Calculated properties

HSE06 (relaxed in HSE06) run on O-site N in amorphous Ga-Zn mixed oxide ([Ga]:[Zn] = 1:2), at an O site originally bonded to Ga at 1.89 Å, Zn at 1.96 Å, Zn at 2.01 Å, Zn at 2.02 Å (remark: a learned potential made the glass; not checked against measurements, and a related check on crystals missed; one site in one model) finished: ΔE_rxn of O vacancy filling (½N2 reference, charge 0 → -1, EF = EC, negative when favored) = 0.19 eV, ΔE_rxn of O vacancy filling (½N2 reference, charge +2 → -1, EF = EC, negative when favored) = -0.37 eV
HSE06 (relaxed in HSE06) run on chlorine-on-oxygen substitutional defect in InGaZnO4 (amorphous, low density, 5.24 g/cm³), at an O site originally bonded to Ga at 1.84 Å, Ga at 1.84 Å, Zn at 2.04 Å (remark: a learned potential made the glass; not checked against measurements; one site in one model) finished: ΔE_rxn of O vacancy filling (½Cl2 reference, charge 0 → +1, EF = EC, negative when favored) = -1.39 eV, ΔE_rxn of O vacancy filling (½Cl2 reference, charge +2 → +1, EF = EC, negative when favored) = -2.41 eV
DFT-r2SCAN run on fluorine incorporated in place of oxygen in an amorphous oxide of In, Ga and Zn in the atomic ratio 1:4:1, at an O site originally bonded to Ga at 1.87 Å, Ga at 2.10 Å, In at 2.18 Å (remark: a learned potential made the glass; not checked against measurements; one site in one model) finished: ΔE_rxn of O vacancy filling (½F2 reference, charge 0 → +1, EF = EC, negative when favored) = -5.44 eV, ΔE_rxn of O vacancy filling (½F2 reference, charge +2 → +1, EF = EC, negative when favored) = -4.61 eV
DD-PBE0 run on chlorine incorporated in place of oxygen in an amorphous oxide of In, Ga and Zn in the atomic ratio 3:2:1, at an O site originally bonded to Ga at 1.88 Å, Zn at 1.98 Å, In at 2.36 Å, In at 2.58 Å (remark: a learned potential made the glass; not checked against measurements; one site in one model) finished: ΔE_rxn of O vacancy filling (½Cl2 reference, charge 0 → +1, EF = EC, negative when favored) = -2.52 eV, ΔE_rxn of O vacancy filling (½Cl2 reference, charge +2 → +1, EF = EC, negative when favored) = -3.22 eV